{"formula": "Hf2Si2O5N2 with an amorphous structure", "case": "one H2O molecule, in the limiting constriction of one cell, whose centre lies 1.69 Å from the nearest atom of the undistorted network, shortest contact 1.40 Å for H···O", "xc": "r2SCAN on r2SCAN+rVV10 geometries", "remark": "not checked against measurements; a learned potential made the glass; bonds of the glass change; for the intact gas, which may also react with the glass; the gas reacts beyond the saddle; a lower path may be missing", "permeation barrier (highest point on the lowest-barrier path through the glass, relative to the free gas) [eV]": 3.05, "ETS − E_min for diffusion (TS: highest point of the easiest path through the glass, min: lowest-energy site) [eV]": 4.60}